DFT results

monoclinic hafnium(IV) oxide [P21/c], Ti substitutional on Hf paired with an In substitutional on Hf (TiHf–InHf), q = -1 by r2SCAN (remark: such values missed their lab check) → initial-state O 1s binding-energy shift from the perfect crystal (one atom 3.0 Å from the defect's centre) -0.37 eV, initial-state O 1s binding-energy shift from the perfect crystal (one atom 3.1 Å from the defect's centre) -0.43 eV, initial-state O 1s binding-energy shift from the perfect crystal (one atom 3.2 Å from the defect's centre) -0.18 eV, initial-state O 1s binding-energy shift from the perfect crystal (one atom 3.6 Å from the defect's centre) -0.18 eV, initial-state O 1s binding-energy shift from the perfect crystal (one atom 3.9 Å from the defect's centre) -0.48 eV, initial-state O 1s binding-energy shift from the perfect crystal (one atom 4.1 Å from the defect's centre, the lower in value of 2 sorts there) -0.43 eV